- YHfIr2 in #123: RPA@r2SCAN formation enthalpy -0.92 eV per atom
- Fe2Pd6Au in Fmmm, spins ferromagnetic: DFT-PBEsol lattice parameter a 3.879 Å, lattice parameter b 11.37 Å, c lattice constant 11.64 Å, mass per unit volume 12.25 g/cm³, average nearest-neighbor distance 2.641 Å
- MgSn2Sb2 in #166, on the lattice of MgSn2As2: DFT-HSE06 D(E) averaged from about 0.2 eV below to about 0.2 eV above EF 0.241 states/eV per atom
- Mn4Pt2CuAg in #21, +3% biaxial strain in the (001) plane: DFT-HSE06 theoretical VBM–CBM gap 0.00 eV